Compound; Space group; System; Theory; Remark; Result; measured
Al3 Ge1 Pd3 Pt1; R3; -0.8% (0001) biaxial strain; DFT-PBEsol; -; V/N 14 Å^3/atom; -
C1 Nb1 V1; P3m1; +3% (11-20) biaxial strain; DFT-PBEsol; -; "unit-cell edge length a 3.054 Å; cell length c 4.860 Å; density 6.752 g/cm3; average nearest-neighbor distance ⟨dNN⟩ 2.077 Å; minimum first-shell coordination distance d_min of C 2.028 Å; longest center-to-vertex distance in the C coordination polyhedron 2.215 Å"; -
Cd8 S5 Se3; P3m1; -; DFT-PBEsol; -; effective mass of electrons 0.08 mₑ; -
As2 Zn3; Pn-3m; lattice parameters set to Zn3P2 values; DFT-PBEsol; -; N(E) within ~0.2 eV of EF 0.139 states/eV per atom; -
La3Sb3V2O14; P1; -; PBE+U; -; largest single-site spin moment (m_max) 2.690 μ_B; -
dhcp Al; P63/mmc; started as P63/mmc; SevenNet-l3i5 (machine-learned potential); -; "isotropic shear modulus μ (Hill approximation) 16.83 GPa; Hill Young's modulus EH 46.99 GPa; energy relative to fcc 1.47 meV/atom"; Al (fcc, Fm-3m): shear modulus 27 GPa, Young's modulus 70 GPa
CaSeO4; F-43m; -; revPBE+D3(BJ); -; calculated minimum direct band gap 2.790 eV; -
GeCO4; F-43m; -; DFT-PBE; -; effective mass of electrons 0.53 mₑ; -
rock-salt NdS; -; -; DFT-r2SCAN; -; net magnetization 1.8 μB per atom; -
Al1 Ga2 N5 Sc2; I-4m2; -; DFT-PBEsol; -; hole effective mass mh* harmonically averaged over directions 1.043 mₑ; -
Nb1 P2 Ta1; Imm2; -; rev-vdW-DF2; -; lowest optical phonon frequency at Γ (imaginary shown as negative) 156.9 cm⁻¹; -
WC-type NbN; -; +3.6% [1-100]/[11-20] shear strain; WC; -; "N(E) within ~0.2 eV of EF 0.112 states/eV per atom; strain energy per atom 8.126 meV/atom; shear component of the stress tensor 6.835 GPa"; -
Al1 Ga1; R-3m; -3% (0001) biaxial strain; PBE+D4; "doubtful: the k-mesh, or the interpolation on it, may be too coarse; without LO-TO splitting"; highest phonon wavenumber at q = 0 (without LO–TO splitting) 248 cm⁻¹; -
C8 Mo1 Si7; R3m; at 6 GPa; PET-OMAD-S (machine-learned potential); -; V/N 10 Å^3/atom; -
C1 N1 Ti2; R-3m; +1.5% [1-100] uniaxial strain; DFT-PBE; -; "unit-cell edge length a 3.065 Å; cell length c 14.86 Å; density 5.064 g/cm3; average nearest-neighbor distance ⟨dNN⟩ 2.145 Å; minimum first-shell coordination distance d_min of N 2.152 Å; longest center-to-vertex distance in the N coordination polyhedron 2.175 Å"; -
Ge1 Pd3 Pt3 Si2; Amm2; -2.4% (001) biaxial strain; rSCAN; -; V/N 15 Å^3/atom; -